DFT results

When TlLiNaSb [#160] is calculated with AM05 (remark: doubtful: it relaxed to a cell whose proportions differ from the given one's by over 8%), the C13 is 11.14 GPa, the C33 is 12.32 GPa, the C44 is 3.57 GPa, the isotropic Poisson ratio (VRH) is 0.317, the polycrystalline longitudinal sound velocity is 2.130 km/s and the polycrystalline transverse sound velocity is 1.102 km/s.
We ran PET-MAD-S 1.6 (machine-learned potential) on Hf₄Si₂CN [#164] and found that its minimum optical phonon frequency ω_min at the Γ point (imaginary modes negative) is 62.47 1/cm.
We ran HSE06 on VSrO₂ [#12] and found that its atomic volume is 12.9 Å^3/atom.
We ran PBEsol+SOC on Al₄Co₄Si₃Ge [#107] (remark: doubtful: it includes the strain energy of another functional's geometry) and found that its energy of mixing ΔE_mix (reference states: CoAlGe and CoAlSi, both in space group P4/nmm) is 2.163 meV per atom.
When RhLiCs₂Br₆ [#164] is calculated with HSE06, the maximum phonon frequency at Γ (simulation cell) is 277.1 1/cm.
We ran rVV10 on antiperovskite InTi₃N (+2% isotropic strain within the (001) plane) and found that its strain energy Es is 2.049 meV per atom and its mean in-plane stress (negative in compression) is 2.174 GPa.
We ran r2SCAN on Ca2MgN6C6O6 [R-3] and found that its formation energy from the elements is -1.30 eV/atom.
We ran PET-OMat-S (machine-learned potential) on Ga₅FeSc [#123] and found that its minimum optical phonon frequency ω_min at the Γ point (imaginary modes negative) is 90.88 1/cm.
When CuMoNbTi [#216] ((001)-plane biaxial strain: +1%, cell clamped out of plane) is calculated with r²SCAN+SOC, the density of states N(E) averaged over approximately EF ± 0.2 eV is 0.953 states/eV per atom, the average vF is 3.401 10⁵ m/s, the strain energy Es is 3.606 meV per atom and the mean in-plane stress (negative in compression) is 3.701 GPa.
We ran PET-OMat-S (machine-learned potential) on NbTaAl10 [P312] and found that its C44 is 92.37 GPa, its isotropic Poisson ratio (VRH) is 0.208, its polycrystalline longitudinal sound velocity is 6.737 km/s, its polycrystalline transverse sound velocity is 4.089 km/s and its θD^el is 530.5 K.
When TlK₂CsCl₄ [#10] is calculated with PET-OMat-S (machine-learned potential), the formation energy from the elements is -1.86 eV/atom.
We ran PET-MAD-S 1.6 (machine-learned potential) on PtNb₂ [#140] (-0.8% isotropic strain within the (001) plane) and found that its minimum optical phonon frequency ω_min at the Γ point (imaginary modes negative) is 91.94 1/cm.
When MnFe2 [Cmcm] (-1.2% biaxial strain in the (100) plane) is calculated with PET-OMat-S (machine-learned potential), the strain energy Es is 4.547 meV per atom and the mean in-plane stress (negative in compression) is -6.218 GPa.
We ran PBEsol on HSE06 bands with spin–orbit coupling on GaAl2As2P [I-4m2] and found that its spherically averaged electron mobility μn (300 K) is 382.9 cm²/Vs, its 300 K electron mobility parallel to the basal plane is 346.6 cm²/Vs, its mobility of electrons parallel to the c axis at T = 300 K is 455.6 cm²/Vs, its isotropically averaged hole mobility (T = 300 K) is 253.9 cm²/Vs, its mobility of holes parallel to the basal plane at T = 300 K is 275.1 cm²/Vs and its hole mobility μh along [001] at 300 K is 211.7 cm²/Vs.
In experiments on GaP0.5As0.5 (alloy, F-43m), the smallest direct gap is 2.04 eV (polycrystal, 1e+17 carriers per cm³, 300 K, electroreflectance). We ran HSE06 on Ga₂PAs [#156] (sheared by +2.25% between the [11-20] and [1-100] axes) and found that its computed minimum direct band gap is 1.495 eV, its strain energy Es is 1.802 meV per atom and its τ is 1.185 GPa.
We ran r2SCAN on In4AlAs5 [R3m] and found that its a-axis lattice constant is 4.257 Å, its lattice parameter c is 52.20 Å, its D_calc is 5.234 g/cc and its average nearest-neighbor distance is 2.583 Å.
We ran OFR2 on SnGe2Te6 [C2/c] and found that its computed energy gap is 0.66 eV.
In the lab, Pt (Fm-3m) shows a band gap of 0 eV (a metal, no gap). We ran HSE06 on platinum [#225] and found that its computed energy gap is 0.00 eV.
We ran r²SCAN+SOC on Ni₆Ru₃WMo₂ [#12] (-3.6% isotropic strain within the (001) plane) and found that its density of states N(E) averaged over approximately EF ± 0.4 eV is 0.808 states/eV per atom, its strain energy Es is 63.39 meV per atom and its mean in-plane stress (negative in compression) is -24.13 GPa.
When Al₄InP₃As₂ [#44] ((001)-plane biaxial strain: -3.6%, cell clamped out of plane) is calculated with HSE06, the computed energy gap is 1.90 eV.
We ran WC on SrAsH [#160] and found that its atomic volume is 21.4 Å^3/atom.
We ran vdW-DF2 on Bi₄SnS₇ [#164] and found that its minimum optical phonon frequency ω_min at the Γ point (imaginary modes negative) is 15.81 1/cm.
When ZnRh₂Hf [#71] is calculated with HSE06, the density of states N(E) averaged over approximately EF ± 0.4 eV is 0.167 states/eV per atom.
When VGe [#198] (keeping the RuGe lattice) is calculated with HISS, the density of states N(E) averaged over approximately EF ± 0.2 eV is 0.284 states/eV per atom.
When Sc2AuAg3 [P4mm] is calculated with mBEEF (remark: doubtful: it includes the strain energy of another functional's geometry), the formation energy from the elements is -0.55 eV/atom.
When calcium peroxide [#33] (-1% isotropic strain within the (001) plane) is calculated with PBEsol, the atomic volume is 12.1 Å^3/atom.
We ran r2SCAN on MgCd2ZnS2O2 [Pm] and found that its formation energy from the elements is -1.38 eV/atom.
We ran PET-MAD-S 1.6 (machine-learned potential) on TiZn5 [Cmmm] and found that its formation energy from the elements is -0.17 eV/atom.
We ran PBEsol on AgAu₂Ni [#8] and found that its bulk modulus K is 166 GPa.
We ran MS-PBEl on Sn₂NbZrSb₂ [#99] and found that its atomic volume is 22.6 Å^3/atom.
When PdAg₅ [#155] is calculated with LDA, the density of states N(E) averaged over approximately EF ± 0.2 eV is 0.283 states/eV per atom.
We ran PBEsol on YAg₂KCl₆ [#148] and found that its computed energy gap is 3.12 eV.